First-principles data

With DFT (PBEsol), we obtain for AlCo2 (space group Fd-3m, no. 227) a lattice constant a of 6.546 Å, a mass per unit volume of 6.859 g/cc, an average nearest-neighbor distance of 2.448 Å and an Al–neighbour distance averaged over the 16 closest atoms of 2.744 Å. With HSE06 hybrid DFT, we obtain for TiMoCN (space group P-3m1, no. 164) a maximum site-projected spin moment of 0.596 Bohr magnetons.